Task: estimate the RPBE result for Ta at the Σ13 (320)[001] symmetric tilt grain boundary in fcc Cu (one solute atom per 0.69 nm²) (remark: the same calculation in r2SCAN missed its lab check).
Answer: solute segregation energy to the lowest-energy site from a substitutional site in bulk Cu (negative if bound) -0.59 eV

Q: What does DFT-r2SCAN give for the recoil ejection of Mo from the surface of initially bare Mo(110), then modified (added F: 3.6 per nm²) (kick along the outward normal to the Mo atom, which has 10 Mo-Mo and 1 Mo-F bonds to the surface and lies 1.43 Å below the highest atom, 0.84 nm² cell at 0 K) (remark: this method missed its lab check on differences between elements' cohesive energies)?
A: The unrelaxed removal energy of neutral Mo (all atoms fixed) is 7.18 eV.

Task: estimate the DFT-r2SCAN result for Os on Ga's site in zinc-blende GaAs [F-43m] (net spin 1 μB at charge 0 and 2 μB at charge -1) (remark: the spin is unsure; one charge would lose its carrier to a band; such energies were too low in their lab check).
Answer: vertical transition energy for radiative hole capture, initial charge state -1 0.93 eV

Q: What does DFT-HSE06 give for Si on Hf's site near the interface of monoclinic HfO2(001) on amorphous SiO2 (site 5.8 Å inside monoclinic HfO$_2$, counted from interface 1, coordinated to 7 O) (remark: one site in one model; its depth differs with its charge; this method missed its lab check)?
A: The defect effective U parameter centered on charge state 0 is 4.12 eV.

Q: What does LAK with a full core hole on r2SCAN geometries give for an O atom (of a hydroxyl; neighbours In at 2.10 Å (which has 6 O), In at 2.27 Å (6 O), In at 2.48 Å (7 O); H at 0.973 Å; 0.97 Å from the defect) at interstitial H (charge +1; as a hydroxyl; nearest metals In at 2.4 Å, In at 2.4 Å, In at 2.5 Å, In at 2.7 Å and In at 3.5 Å) in amorphous In2O3 (1 eV broadening, energy scale calibrated to ZnO's measured peak) (remark: not checked against measurements; a learned potential made the glass; the structure isn't a minimum in HSE06)?
A: The σ$_{peak}$ (O K-edge absorption, 1st of 2 peaks) is 1.60 Mb and the σ$_{peak}$ (O K-edge, 2nd of 2 peaks) is 0.87 Mb.

Q: What does RPBE on rescaled rev-vdW-DF2 geometries give for outward nitrogen transport at the (100)-oriented iridium surface (N coverage 1.7 nm⁻², lowest-energy subsurface site (depth ≤ 2.15 Å) → lowest-energy adsorption site) (remark: not checked against measurements; the real surface reconstructs, unlike this one; not the effective barrier, as the route passes a lower minimum that would trap the atom)?
A: The energy of the saddle point relative to the starting site, without zero-point energy is 0.21 eV.

Q: What does r2SCAN ΔSCF give for a substitutional silicon impurity at the hafnium site adjacent to a substitutional scandium impurity at the hafnium site in monoclinic HfO$_2$ (charge -1, atom: Si with 4 O at 1.63 to 1.72 Å, part of the defect) (remark: such values missed their lab check; the frozen core may make Si's shifts 10 to 20% too large)?
A: The Si 2p BE shift referenced to the silicon-on-hafnium defect with charge 0 is -0.37 eV, the Si 2p initial-state CLS vs. Si_Hf (q = 0) is -0.38 eV and the final-state screening term in ΔE$_B$(Si 2p) relative to Si_Hf(q = 0) is 0.01 eV.

Q: What does DFT-HSE06 give for substitutional Ti on an Al site with added H near the amorphous Al$_2$O$_3$/amorphous InGaZnO$_4$ interface (within non-crystalline Al$_2$O$_3$, 1.3 Å from interface no. 1) (remark: one site in one model; the passivant doesn't stay bonded at the defect; its depth differs with its charge; not checked against measurements)?
A: The binding energy with respect to atomic H (positive = exothermic binding), q = +1 → +1 is 2.61 eV, the binding energy E$_b$ referenced to an isolated H atom, positive for a bound state, for the Fermi level at the valence band maximum of amorphous InGaZnO$_4$ is 5.29 eV, the energy required to remove the H atom to a free atom, with the Fermi level at midgap of amorphous InGaZnO$_4$ is 3.97 eV and the energy required to remove the H atom to a free atom, with the Fermi level at the CBM of amorphous InGaZnO$_4$ is 2.66 eV.

Q: What does DFT-HSE06 give for a V_As defect in the vicinity of the interface between HfO$_2$ and the In-terminated (001) surface of InAs (site 1.9 Å inside InAs from interface 1, where the upper (001) face of InAs, terminated by cations, meets HfO$_2$, with 4 In nearest neighbours) (remark: one site in one model)?
A: The net spin moment of the cell at charge +2 is 1 μ_B, the shortest In-In distance across the vacancy in charge state +2 is 4.57 angstrom and the Hirshfeld spin on the main spin-bearing atom, In, q = +2 is 0.46 μ_B.

Task: estimate the DFT (LDA) result for polar orthorhombic Hf$_{0.5}$Zr$_{0.5}$O$_2$ (space group Pca2_1) with 3.12% of the cations replaced by Mg and 6.25% by Ta (zero external stress, one special quasi-random Zr$_{15}$Hf$_{14}$Ta$_2$MgO$_{64}$ cell, domain-wall-free switching with interchange of the spacer and polar layers) (remark: not checked against measurements).
Answer: ΔE between final and initial polarization states, E$_{final}$ − E$_{initial}$, with dopants kept on their original sites -0.5 meV per formula unit and half of the polarisation reversal 2P_s along the c-axis 56.6 μC/cm2

Task: estimate the PBEsol on r2SCAN+rVV10 geometries result for a short-circuited Mo(110)/ZrO$_2$(001)/Mo(110) capacitor with a polar Pca2_1 film (8 cation planes thick, bcc Mo strained to fit the film, abrupt single-domain model, polarization counted from cubic fluorite, with 1/2 F added for each outermost cation at its top interface) (remark: not checked against measurements; such voltages were far off in lab checks, mostly with the wrong sign).
Answer: built-in potential difference at zero D field (electron SBH, top minus bottom) 0.08 V

Task: estimate the ωB97M-V//r2SCAN+rVV10 result for the ligand transfer F* + SiCl(CH3)3 → Cl* + SiF(CH3)3, which hands Cl to a top Mg atom (originally bonded to 5 F) on MgF$_2$(110) (lateral cell area of 1.58 nm²) (remark: not checked against measurements; the ligand ends on another atom).
Answer: reaction energy from the most strongly bound state found to the separated products 1.38 eV